First-principles data

* Cl6 Fr2 Te1 [Fm-3m], ε_biax = +1.6% in the (110) plane: GGA-PBEsol (remark: doubtful) electron effective mass 0.68 m_e
* CaSnS2 [Fd-3m]: GGA-PBEsol electron effective mass 0.32 m_e
* Al4 O8 Si1 [C2/m], ε_biax = -2.4% in the (001) plane: GGA-PBEsol electron effective mass 0.41 m_e
* Y5N3O3 [Pmm2]: GGA-PBEsol electron effective mass 0.47 m_e